Within r²SCAN, La2Ir (space group Cmc21) is found to have a ΔEf of -0.64 eV per atom.

monoclinic Ag5Au2Te4 (space group C2/m) was studied in r²SCAN+rVV10, where its ΔEf equals 0.00 eV per atom.

hexagonal Ca3AgAu2In3 (space group P-62m) was studied in r²SCAN, where its ΔEf equals -0.66 eV per atom.

tetragonal K2WF6 (space group P42/mnm) was studied in r²SCAN+U, where its ΔEf equals -2.94 eV per atom.